Relaxed structures from a DFT study of atomic H adsorbed on Al/Rh-terminated RhAl(110) precovered with 3.0 Cl per nm²

They can include metastable forms and reference structures, such as a clean host or a free molecule. Learned potentials proposed many of the starting structures, and made any amorphous part.

A slab (Al32Cl3HRh32), relaxed in rev-vdW-DF2 with the first 32 atoms held:
68
Lattice="10.3569 0 0 -3.4523 9.7646 0 0 0 22.5" pbc="T T F"
Rh 0.863 1.221 6
Al 3.452 1.221 6
Rh 6.042 1.221 6
Al 8.631 1.221 6
Al 0 3.662 6
Rh 2.589 3.662 6
Al 5.178 3.662 6
Rh 7.768 3.662 6
Rh -0.863 6.103 6
Al 1.726 6.103 6
Rh 4.315 6.103 6
Al 6.905 6.103 6
Al -1.726 8.544 6
Rh 0.863 8.544 6
Al 3.452 8.544 6
Rh 6.042 8.544 6
Al 0 0 8.114
Rh 2.589 0 8.114
Al 5.178 0 8.114
Rh 7.768 0 8.114
Rh -0.863 2.441 8.114
Al 1.726 2.441 8.114
Rh 4.315 2.441 8.114
Al 6.905 2.441 8.114
Al -1.726 4.882 8.114
Rh 0.863 4.882 8.114
Al 3.452 4.882 8.114
Rh 6.042 4.882 8.114
Rh -2.589 7.324 8.114
Al 0 7.324 8.114
Rh 2.589 7.324 8.114
Al 5.179 7.324 8.114
Rh 0.863 1.221 10.188
Al 3.456 1.218 10.219
Rh 6.044 1.22 10.224
Al 8.631 1.22 10.223
Rh 2.589 3.662 10.188
Rh 7.766 3.653 10.197
Rh -0.856 6.107 10.197
Al 1.727 6.103 10.223
Rh 4.316 6.105 10.186
Al 6.903 6.104 10.212
Rh 0.865 8.542 10.224
Rh 6.04 8.543 10.186
Al 0.004 3.659 10.271
Al 5.172 3.665 10.261
Al -1.732 8.549 10.261
Al 3.466 8.534 10.268
Rh 7.864 0.011 12.269
Rh 2.576 0.078 12.265
Rh 4.238 2.428 12.264
Rh 9.499 2.369 12.271
Al -1.665 4.839 12.343
Rh 0.934 4.902 12.271
Rh 6.087 4.957 12.273
Rh 2.611 7.229 12.269
Rh 7.712 7.256 12.273
Al 1.655 2.492 12.391
Al 6.813 2.535 12.398
Al 3.544 4.837 12.391
Al -0.119 7.379 12.398
Al 5.139 7.351 12.432
Al -3.379 9.693 12.391
Al 1.838 9.685 12.353
H 7.303 5.821 13.396
Cl 4.217 0.679 14.267
Cl 7.88 1.673 14.287
Cl 1.048 6.659 14.287

A slab (Al32Cl3HRh32), relaxed in rev-vdW-DF2 with the first 32 atoms held:
68
Lattice="10.3569 0 0 -3.4523 9.7646 0 0 0 22.5" pbc="T T F"
Rh 0.863 1.221 6
Al 3.452 1.221 6
Rh 6.042 1.221 6
Al 8.631 1.221 6
Al 0 3.662 6
Rh 2.589 3.662 6
Al 5.178 3.662 6
Rh 7.768 3.662 6
Rh -0.863 6.103 6
Al 1.726 6.103 6
Rh 4.315 6.103 6
Al 6.905 6.103 6
Al -1.726 8.544 6
Rh 0.863 8.544 6
Al 3.452 8.544 6
Rh 6.042 8.544 6
Al 0 0 8.114
Rh 2.589 0 8.114
Al 5.178 0 8.114
Rh 7.768 0 8.114
Rh -0.863 2.441 8.114
Al 1.726 2.441 8.114
Rh 4.315 2.441 8.114
Al 6.905 2.441 8.114
Al -1.726 4.882 8.114
Rh 0.863 4.882 8.114
Al 3.452 4.882 8.114
Rh 6.042 4.882 8.114
Rh -2.589 7.324 8.114
Al 0 7.324 8.114
Rh 2.589 7.324 8.114
Al 5.179 7.324 8.114
Rh 0.864 1.221 10.187
Rh 6.039 1.211 10.196
Al 0.001 3.663 10.223
Rh 2.588 3.667 10.186
Al 5.179 3.661 10.209
Rh 7.776 3.667 10.196
Rh -0.862 6.101 10.225
Rh 4.31 6.102 10.186
Al -1.722 8.541 10.221
Rh 0.865 8.544 10.225
Al 3.452 8.542 10.223
Rh 6.042 8.543 10.187
Al 3.447 1.225 10.261
Al 8.633 1.219 10.272
Al 1.738 6.095 10.266
Al 6.899 6.107 10.261
Rh -0.785 2.454 12.269
Rh 4.391 2.499 12.269
Rh 0.889 4.784 12.269
Rh 6.012 4.792 12.269
Rh 2.69 7.332 12.269
Rh -2.604 7.399 12.266
Rh 4.329 9.687 12.269
Rh -0.939 9.753 12.266
Al 10.291 0.046 12.39
Al 5.095 0.093 12.41
Al 1.826 2.399 12.382
Al 6.966 2.398 12.358
Al 3.408 4.913 12.427
Al 8.515 4.93 12.41
Al 0.115 7.242 12.351
Al 5.252 7.243 12.382
H 4.822 3.914 13.41
Cl -0.657 4.224 14.291
Cl -0.957 8 14.266
Cl 2.703 8.976 14.291

A slab (Al32Cl3HRh32), relaxed in rev-vdW-DF2 with the first 32 atoms held:
68
Lattice="10.3569 0 0 -3.4523 9.7646 0 0 0 22.5" pbc="T T F"
Rh 0.863 1.221 6
Al 3.452 1.221 6
Rh 6.042 1.221 6
Al 8.631 1.221 6
Al 0 3.662 6
Rh 2.589 3.662 6
Al 5.178 3.662 6
Rh 7.768 3.662 6
Rh -0.863 6.103 6
Al 1.726 6.103 6
Rh 4.315 6.103 6
Al 6.905 6.103 6
Al -1.726 8.544 6
Rh 0.863 8.544 6
Al 3.452 8.544 6
Rh 6.042 8.544 6
Al 0 0 8.114
Rh 2.589 0 8.114
Al 5.178 0 8.114
Rh 7.768 0 8.114
Rh -0.863 2.441 8.114
Al 1.726 2.441 8.114
Rh 4.315 2.441 8.114
Al 6.905 2.441 8.114
Al -1.726 4.882 8.114
Rh 0.863 4.882 8.114
Al 3.452 4.882 8.114
Rh 6.042 4.882 8.114
Rh -2.589 7.324 8.114
Al 0 7.324 8.114
Rh 2.589 7.324 8.114
Al 5.179 7.324 8.114
Rh 0.867 1.214 10.187
Al 3.451 1.225 10.225
Rh 6.038 1.222 10.225
Al 8.628 1.222 10.219
Rh 2.577 3.672 10.194
Rh 7.762 3.664 10.223
Rh -0.869 6.097 10.193
Al 1.734 6.114 10.213
Rh 4.323 6.096 10.183
Al 6.907 6.103 10.224
Rh 6.042 8.543 10.189
Rh 0.864 8.552 10.198
Al 0.001 3.649 10.254
Al 5.157 3.672 10.269
Al -1.725 8.54 10.274
Al 3.462 8.544 10.254
Rh 2.579 7.301 12.238
Rh 7.854 0.019 12.269
Rh 2.588 0.061 12.268
Rh 4.217 2.432 12.269
Rh 9.511 2.365 12.256
Rh 0.929 4.945 12.278
Rh 6.014 4.975 12.271
Rh 7.709 7.296 12.27
Al 1.657 2.505 12.397
Al 6.793 2.524 12.35
Al -1.603 4.819 12.38
Al -0.024 7.334 12.367
Al 5.111 7.377 12.385
Al -3.376 9.71 12.393
Al 1.814 9.689 12.402
Al 3.476 4.867 12.452
H 0.512 5.786 13.655
Cl 4.226 0.798 14.3
Cl 7.839 1.72 14.261
Cl 7.625 5.566 14.272

A slab (Al32Cl3HRh32), relaxed in rev-vdW-DF2 with the first 32 atoms held:
68
Lattice="10.3569 0 0 -3.4523 9.7646 0 0 0 22.5" pbc="T T F"
Rh 0.863 1.221 6
Al 3.452 1.221 6
Rh 6.042 1.221 6
Al 8.631 1.221 6
Al 0 3.662 6
Rh 2.589 3.662 6
Al 5.178 3.662 6
Rh 7.768 3.662 6
Rh -0.863 6.103 6
Al 1.726 6.103 6
Rh 4.315 6.103 6
Al 6.905 6.103 6
Al -1.726 8.544 6
Rh 0.863 8.544 6
Al 3.452 8.544 6
Rh 6.042 8.544 6
Al 0 0 8.114
Rh 2.589 0 8.114
Al 5.178 0 8.114
Rh 7.768 0 8.114
Rh -0.863 2.441 8.114
Al 1.726 2.441 8.114
Rh 4.315 2.441 8.114
Al 6.905 2.441 8.114
Al -1.726 4.882 8.114
Rh 0.863 4.882 8.114
Al 3.452 4.882 8.114
Rh 6.042 4.882 8.114
Rh -2.589 7.324 8.114
Al 0 7.324 8.114
Rh 2.589 7.324 8.114
Al 5.179 7.324 8.114
Rh 0.867 1.213 10.196
Rh 6.036 1.219 10.189
Al 8.63 1.224 10.242
Al -0.006 3.657 10.216
Rh 2.596 3.665 10.197
Al 5.173 3.667 10.219
Rh 7.766 3.666 10.183
Rh -0.87 6.104 10.181
Al 1.719 6.107 10.249
Rh 4.312 6.104 10.231
Al -1.72 8.541 10.226
Rh 0.871 8.54 10.189
Al 3.464 8.549 10.227
Rh 6.047 8.54 10.234
Al 3.448 1.219 10.274
Al 6.92 6.09 10.268
Rh 0.828 4.823 12.232
Rh 7.759 0.034 12.288
Rh -0.846 2.419 12.285
Al 6.949 2.43 12.343
Rh 4.383 2.452 12.265
Rh 6.064 4.79 12.263
Rh -2.474 7.307 12.277
Rh 2.582 7.425 12.27
Rh -0.838 9.692 12.269
Al -0.014 0.048 12.397
Al 5.133 0.056 12.397
Al 1.735 2.418 12.406
Al 3.337 4.926 12.389
Al 5.298 7.249 12.363
Al 0.077 7.258 12.372
Al 8.617 4.855 12.469
H 8.4 1.472 13.345
Cl 4.491 4.218 14.278
Cl 4.149 7.79 14.291
Cl -2.48 8.938 14.314

A slab (Al32Cl3HRh32), relaxed in rev-vdW-DF2 with the first 32 atoms held:
68
Lattice="10.3569 0 0 -3.4523 9.7646 0 0 0 22.5" pbc="T T F"
Rh 0.863 1.221 6
Al 3.452 1.221 6
Rh 6.042 1.221 6
Al 8.631 1.221 6
Al 0 3.662 6
Rh 2.589 3.662 6
Al 5.178 3.662 6
Rh 7.768 3.662 6
Rh -0.863 6.103 6
Al 1.726 6.103 6
Rh 4.315 6.103 6
Al 6.905 6.103 6
Al -1.726 8.544 6
Rh 0.863 8.544 6
Al 3.452 8.544 6
Rh 6.042 8.544 6
Al 0 0 8.114
Rh 2.589 0 8.114
Al 5.178 0 8.114
Rh 7.768 0 8.114
Rh -0.863 2.441 8.114
Al 1.726 2.441 8.114
Rh 4.315 2.441 8.114
Al 6.905 2.441 8.114
Al -1.726 4.882 8.114
Rh 0.863 4.882 8.114
Al 3.452 4.882 8.114
Rh 6.042 4.882 8.114
Rh -2.589 7.324 8.114
Al 0 7.324 8.114
Rh 2.589 7.324 8.114
Al 5.179 7.324 8.114
Rh 0.869 1.221 10.231
Rh 6.063 1.218 10.207
Al -0.004 3.66 10.217
Rh 2.584 3.652 10.2
Al 5.182 3.66 10.225
Rh 7.751 3.662 10.207
Rh -0.868 6.106 10.185
Rh 4.318 6.105 10.18
Al 3.443 8.534 10.211
Al -1.73 8.55 10.227
Rh 0.856 8.552 10.183
Rh 6.047 8.553 10.196
Al 3.47 1.216 10.274
Al 8.633 1.235 10.253
Al 1.716 6.101 10.252
Al 6.895 6.113 10.274
Rh 2.586 7.338 12.241
Rh -0.888 2.535 12.253
Rh 4.309 2.532 12.261
Rh 0.767 4.876 12.266
Al 3.359 4.935 12.344
Rh 5.927 4.906 12.278
Rh -2.528 7.348 12.268
Rh -0.831 9.68 12.275
Rh 4.243 9.703 12.269
Al 5.15 0.025 12.41
Al 10.226 0.073 12.378
Al 1.824 2.381 12.407
Al 8.53 4.937 12.355
Al 0.058 7.279 12.388
Al 5.189 7.328 12.402
Al 6.983 2.356 12.489
H 4.656 8.927 13.677
Cl 0.684 3.149 14.287
Cl 5.818 3.225 14.318
Cl -2.459 9.093 14.27

A slab (Al32Cl3Rh32), relaxed in rev-vdW-DF2 with the first 32 atoms held:
67
Lattice="10.3569 0 0 -3.4523 9.7646 0 0 0 22.5" pbc="T T F"
Rh 0.863 1.221 6
Al 3.452 1.221 6
Rh 6.042 1.221 6
Al 8.631 1.221 6
Al 0 3.662 6
Rh 2.589 3.662 6
Al 5.178 3.662 6
Rh 7.768 3.662 6
Rh -0.863 6.103 6
Al 1.726 6.103 6
Rh 4.315 6.103 6
Al 6.905 6.103 6
Al -1.726 8.544 6
Rh 0.863 8.544 6
Al 3.452 8.544 6
Rh 6.042 8.544 6
Al 0 0 8.114
Rh 2.589 0 8.114
Al 5.178 0 8.114
Rh 7.768 0 8.114
Rh -0.863 2.441 8.114
Al 1.726 2.441 8.114
Rh 4.315 2.441 8.114
Al 6.905 2.441 8.114
Al -1.726 4.882 8.114
Rh 0.863 4.882 8.114
Al 3.452 4.882 8.114
Rh 6.042 4.882 8.114
Rh -2.589 7.324 8.114
Al 0 7.324 8.114
Rh 2.589 7.324 8.114
Al 5.179 7.324 8.114
Rh 0.862 1.221 10.187
Rh 6.045 1.209 10.194
Al 0.001 3.662 10.227
Rh 2.582 3.668 10.18
Al 5.177 3.663 10.214
Rh 7.78 3.663 10.194
Rh -0.859 6.097 10.228
Rh 4.307 6.107 10.18
Al -1.721 8.54 10.221
Rh 0.87 8.542 10.228
Al 3.453 8.543 10.227
Rh 6.041 8.545 10.187
Al 3.446 1.224 10.251
Al 8.629 1.222 10.277
Al 1.744 6.09 10.269
Al 6.899 6.107 10.251
Rh 4.348 2.476 12.232
Rh 6.02 4.841 12.232
Rh -0.792 2.454 12.27
Rh 0.898 4.782 12.273
Al 0.12 7.239 12.347
Rh 2.696 7.324 12.273
Rh -2.601 7.396 12.261
Rh 4.327 9.693 12.27
Rh -0.935 9.751 12.261
Al 10.292 0.046 12.392
Al 5.1 0.09 12.41
Al 1.814 2.393 12.388
Al 6.923 2.428 12.395
Al 8.519 4.926 12.41
Al 5.253 7.256 12.388
Al 3.449 4.885 12.458
Cl -0.65 4.24 14.294
Cl -0.958 8.001 14.254
Cl 2.69 8.964 14.295
